First-principles data

Calculations on the (110) surface of AgTaS3 (Cmcm) (9.7 Å film) with r²SCAN yield a mean distance to the nearest neighbour of 2.433 Å, a distance between the film's outermost nuclei of 9.440 Å and a shortest distance between two atoms of 2.286 Å.

With PBE, we obtain for titanium orthosilicate (010) (Cmmm) (12.7 Å thin film) a mean distance to the nearest neighbour of 1.819 Å, a distance between the film's outermost nuclei of 12.09 Å and a shortest distance between two atoms of 1.706 Å.

Calculations on the (110) face of thorite (thorium silicate) (12.6 Å thin film) with r²SCAN yield a mean distance to the nearest neighbour of 1.755 Å, a distance between the film's outermost nuclei of 11.92 Å and a shortest distance between two atoms of 1.628 Å.

With PBEsol, we obtain for 2H delafossite copper aluminum oxide (11-20) (4.3 Å thin film) a mean distance to the nearest neighbour of 1.799 Å, a distance between the film's outermost nuclei of 2.922 Å and a shortest distance between two atoms of 1.759 Å.